DFT results

[DFT-r2SCAN] La3O2F5 (space group Pnma): hole mass along the a-axis = 1.3 m_0
[DFT-r2SCAN] ZrNb2B6 (space group P6/mmm): stiffness matrix element C11 = 597 GPa, stiffness matrix element C12 = 96.4 GPa, stiffness matrix element C13 = 172 GPa, stiffness matrix element C33 = 427 GPa, stiffness matrix element C44 = 239 GPa
[DFT-r2SCAN] Sc6SnSe3 (space group P2_1/m): magnetic moment = 0.0 μB per atom
[DFT-r2SCAN] In(SH)S (space group Pmn2_1): stiffness matrix element C11 = 109 GPa, stiffness matrix element C12 = 30.5 GPa, stiffness matrix element C13 = 48.1 GPa, stiffness matrix element C22 = 78.5 GPa, stiffness matrix element C23 = 30.6 GPa, stiffness matrix element C33 = 77.6 GPa
[r²SCAN shifted to the HSE06 gap] Mg6HfS8 (space group Fm-3m): direct absorption edge (α = 10 μm⁻¹) = 3.72 eV, absorption coefficient at 589 nm from direct transitions = 0.00 per μm, ideal solar conversion efficiency of a 0.5 micron thick PV cell without phonon-assisted absorption = 1.6 %
[DFT-r2SCAN] LaCu2In2 (space group I4/mmm): spectral reflectance R(λ) at 450 nm = 45 %, spectral reflectance R(λ) at 550 nm = 53 %, spectral reflectance R(λ) at 633 nm = 56 %, spectral reflectance R(λ) at 650 nm = 55 %
[DFT-r2SCAN] La3MgZn2 (space group P4/mmm): unscreened Drude plasma energy = 3.38 eV, smallest principal value of unscreened ħω_p = 3.29 eV, lowest plasmon excitation energy = 11.31 eV, negative of the ratio of the real to the imaginary part of the permittivity at 633 nm = 0.28, fraction of incident sunlight absorbed by an opaque specimen = 37 %, luminous transmittance T_lum for a 10 nm thin film = 23 %
[r²SCAN+U] Na4Ni3MnO8 (space group C2/m): effective DOS Nv (T = 300 K) = 1.4e+20 cm^-3, valence-band separation Ev1 − Ev2 within the VBM spin channel = 0.07 eV, absolute energy difference between the majority- and minority-spin VBMs = 0.05 eV
[DFT-r2SCAN] LaMg2Pd9 (space group P4/mmm): average La Bader charge = 1.47 e, average Mg Bader charge = 1.62 e, average Pd Bader charge = -0.52 e
[r²SCAN+rVV10] LaAuSb (space group P6_3/mmc): Sb 5s electron count per atom (filled states) = 1.6, occupied Sb 5s band center relative to the Fermi level = -9.96 eV, Sb 5p electron count per atom (filled states) = 3.7, occupied Sb 5p band center relative to the Fermi level = -3.09 eV
[DFT-r2SCAN] MgGeTeO6 (space group P-31c): Ge 4s electron count per atom (filled states) = 0.6, VBM-referenced center of mass of the occupied Ge 4s partial DOS = -7.37 eV, Ge 4p electron count per atom (filled states) = 0.9, VBM-referenced center of mass of the occupied Ge 4p partial DOS = -4.39 eV, Te 5s electron count per atom (filled states) = 0.7, VBM-referenced center of mass of the occupied Te 5s partial DOS = -9.42 eV
[r²SCAN+rVV10] C2H3AgN6O2 (space group P2_1/c): average atomic basin volume of silver from Bader analysis = 18.0 Å^3, average atomic basin volume of carbon from Bader analysis = 6.9 Å^3, average atomic basin volume of oxygen from Bader analysis = 12.8 Å^3, average atomic basin volume of nitrogen from Bader analysis = 10.3 Å^3, average atomic basin volume of hydrogen from Bader analysis = 5.5 Å^3
[DFT-r2SCAN] Ir2In2Ga (space group Ibam): density of electronic states at εF = 0.37 per eV per atom
[DFT-r2SCAN] Pt2HfO6 (space group P-31m): ab-plane effective electron mass = 1.3 m_0, electron effective mass along c = 0.72 m_0
[DFT-r2SCAN] LaFeCoGe2 (space group I-4m2): mean atomic volume = 18 A^3/atom
[r²SCAN+rVV10] Sr4SeBr6 (space group P4_2/nmc): calculated minimum vertical gap between the valence and conduction bands = 4.11 eV
[DFT-r2SCAN] Ba2PdAl7 (space group P-4m2): unscreened Drude plasma energy = 3.86 eV, smallest principal value of unscreened ħω_p = 2.94 eV, lowest plasmon excitation energy = 11.79 eV, fraction of incident sunlight absorbed by an opaque specimen = 41 %, luminous transmittance T_lum for a 10 nm thin film = 19 %, hyperbolic spectral bandwidth Δ(ħω) = 0.00 eV
[DFT-r2SCAN] Y3Mg3RhPtCu (space group P-6): mean atomic volume = 21 A^3/atom
[r²SCAN+rVV10] CsTiSbO4 (space group P2_1/m): average atomic basin volume of cesium from Bader analysis = 33.8 Å^3, average atomic basin volume of titanium from Bader analysis = 8.4 Å^3, average atomic basin volume of antimony from Bader analysis = 24.2 Å^3, average atomic basin volume of oxygen from Bader analysis = 17.1 Å^3
[r²SCAN+rVV10 shifted to the HSE06 gap] C14H20N2O4 (space group C2/c): static refractive index n(0) = 1.74, high-frequency relative permittivity = 3.01, 589 nm refractive index = 1.78, long-wavelength birefringence = 0.362, optical birefringence at 589 nm = 0.416, Abbe value = 22
[DFT-r2SCAN] K2TaPN4 (space group I-4): mean atomic volume = 16 A^3/atom
[DFT-r2SCAN] W4Rh5Cu (space group Pmmm): spectral reflectance R(λ) at 450 nm = 62 %, spectral reflectance R(λ) at 550 nm = 62 %, spectral reflectance R(λ) at 633 nm = 63 %, spectral reflectance R(λ) at 650 nm = 63 %
[DFT-r2SCAN] Ba2Mg4AgSn3 (space group P-4m2): imaginary part of the interband dielectric function at 0.5 eV = 19, imaginary part of the interband dielectric function at 0.75 eV = 12, imaginary part of the interband dielectric function at 1 eV = 20, imaginary part of the interband dielectric function at 1.25 eV = 20, imaginary part of the interband dielectric function at 1.5 eV = 19, imaginary part of the interband dielectric function at 2 eV = 14
[DFT-r2SCAN] Mn4Zn5 (space group I4/mmm): ρλ along the worst axis = 18.1 ×10⁻¹⁶ Ω m²